{"compound": "Sc20O19", "space_group": "I4/m, tetragonal", "method": "DFT-r2SCAN", "bulk modulus [GPa]": 180}
{"compound": "TiW17Se36", "space_group": "P-6m2, hexagonal", "method": "r2SCAN+rVV10", "bulk modulus [GPa]": 53}